First-principles data

A sheet of Ta3CrTe8 was studied in PW91 (remark: not the ground state), where its net magnetic moment μ equals 0.20 μB per atom. Within DFT-PBEsol, a thin film exposing the (100) face of MoSi2 (about 8 Å thick, with V for the outermost Mo) is found to have a net magnetic moment μ of 0.19 μB per atom. Within DFT (LDA), the (100) facet of Mn2GaSi [Pmn2_1] (5.8 Å film) is found to have a net magnetic moment μ of 1.41 μB per atom. The (010) facet of FeNiB [Ima2] (10.0 Å film) was studied in DFT-PBEsol, where its net magnetic moment μ equals 0.77 μB per atom. The (110) surface of Co2FeAl [Fm-3m] (6.0 Å film) was studied in DFT-PBEsol, where its net magnetic moment μ equals 1.21 μB per atom. Within vdW-DF2, the (11-20) facet of CsNiCl3 [P6_3/mmc] (14.2 Å film) is found to have a net magnetic moment μ of 0.40 μB per atom. Within DFT-PBE, GdLi [Pm-3m] is found to have a net magnetic moment μ of 3.89 μB per atom. A thin film exposing the (001) face of Fe (about 9 Å thick) was studied in DFT-PBE, where its net magnetic moment μ equals 2.57 μB per atom. Within DFT (r2SCAN), InGaCuO4 [R3m] is found to have a net magnetic moment μ of 0.14 μB per atom. The (110) surface of FePtNi2 [Pmmm] (4.1 Å film) was studied in vdW-DF-cx, where its net magnetic moment μ equals 1.18 μB per atom. Within WC, the (0001) facet of VAlBi [P3_112] (12.1 Å film) (remark: doubtful) is found to have a net magnetic moment μ of 0.18 μB per atom. Within optB88-vdW, the (100) facet of FeNi4 [C2/m] (3.6 Å film) is found to have a net magnetic moment μ of 1.10 μB per atom. Measurements on Ni3Fe (Pm-3m) find a saturation moment per atom of 1.2 μB (Cu3Au type, 0 K, ordered state). Within DFT (LDA), L12 Ni3Fe [Pm-3m] is found to have a net magnetic moment μ of 1.15 μB per atom. The (11-20) facet of CoAg [P-6m2] (8.1 Å film) was studied in DFT-PBE, where its net magnetic moment μ equals 0.90 μB per atom. Within DFT (LDA), PtCoAl [I4mm] is found to have a net magnetic moment μ of 0.00 μB per atom. Within DFT (r2SCAN), the (110) facet of D03 Mn3Ga (4.0 Å film) (remark: not the ground state; doubtful) is found to have a net magnetic moment μ of 0.88 μB per atom. Within WC, a 2D form of CdCl2-type NiCl2 [R-3m] (3 layers) is found to have a net magnetic moment μ of 0.67 μB per atom. Within DFT-PBEsol, the (110) facet of β-Co (3.7 Å film) is found to have a net magnetic moment μ of 1.78 μB per atom. Within DFT (LDA), the (010) facet of TiVO4 [Cmmm] (13.0 Å film) is found to have a net magnetic moment μ of 0.17 μB per atom. Within AM05, Ti3CrMo2N6 [P-6] is found to have a net magnetic moment μ of 0.01 μB per atom. Within revTPSS, α-FeSO4 [Cmcm] is found to have a net magnetic moment μ of 0.67 μB per atom. Within DFT-PBE, the (110) facet of IrCo3 [Cmc2_1] (8.7 Å film) is found to have a net magnetic moment μ of 1.53 μB per atom. Within DFT-PBEsol, the (0001) facet of Fe3Ni2 [R-3m] (8.1 Å film) is found to have a net magnetic moment μ of 1.92 μB per atom. Within HSEsol, a 2D form of TiCrS4 [P2/m] (1 layer) is found to have a net magnetic moment μ of 0.38 μB per atom.